First-principles data

| Crystal | Symmetry | System | Functional | Remark | Substitution energy [eV] |
|---|---|---|---|---|---|
| monoclinic Hf3NbAl8 | Cm, no. 8 | Si substitutional on Al (site 2 of 4), 1 in 24 | OFR2 | doubtful: it includes the strain energy of another functional's geometry | 0.49 |
| Au3Cu | Pm-3m | Sn substituting for Au, 1 in 24 | r²SCAN+SOC | doubtful: it includes the strain energy of another functional's geometry | 0.22 |
| chalcostibite CuSbS2 | - | Pt substitutional on Cu, 1 in 8 | PET-OMat-S (machine-learned potential) | - | 0.86 |
| trigonal Zr6RuTe2 | P31m, no. 157 | Cl substitutional on Te, 1 in 6 | PET-OMat-S (machine-learned potential) | - | 1.03 |
| laitakarite (Bi4Se3) | - | In substitutional on Bi (6-fold site), 1 in 16 | r²SCAN+SOC | doubtful: it includes the strain energy of another functional's geometry | -0.58 |
| tetragonal AgCuHgSnS4 | I-4, no. 82 | In substitutional on Sn, 1 in 4 | GGA-PBEsol | - | -0.10 |
| monoclinic Pt4S4SeTe3 | Cm, no. 8 | P substitutional on S (site 1 of 3), 1 in 12 | r2SCAN meta-GGA | doubtful: it includes the strain energy of another functional's geometry | 0.22 |
| monoclinic BaSiSe3 | C2/m, no. 12 | In substitutional on Si, 1 in 8 | revTPSS | doubtful: it includes the strain energy of another functional's geometry | 1.51 |
| chalcopyrite CdSnAs2 | - | Ru substitutional on Cd, 1 in 8 | GGA-PBEsol | doubtful | 1.08 |
| K3BAs2 | C2/c | P substituting for As, 1 in 8 | PET-OMat-S (machine-learned potential) | - | -0.19 |
| monoclinic ScGa3Al3N7 | Cm, no. 8 | Zn substitutional on Al (site 2 of 3), 1 in 9 | MACE-MPA-0+D3(BJ) (machine-learned potential) | - | 3.43 |
| monoclinic KHO | P21/c, no. 14 | Cs substitutional on K, 1 in 24 | GGA-PBEsol | - | 0.31 |
| MnIr3 | I4/mmm | Fe substituting for Mn, 1 in 8 | OFR2 | doubtful: it includes the strain energy of another functional's geometry | 0.55 |
| TaMo3 | P4/mmm | W substituting for Mo (site 1 of 4), 1 in 24 | HSE06 hybrid DFT | - | 0.25 |
| monoclinic In5GaP4Sb2 | Cm, no. 8 | Al substitutional on In (site 2 of 5), 1 in 15 | HSE06 hybrid DFT | doubtful: it includes the strain energy of another functional's geometry | -0.57 |
| tetragonal CaAgZnSi2 | I-4m2, no. 119 | Ni substitutional on Ag, 1 in 5 | r2SCAN meta-GGA | - | -0.89 |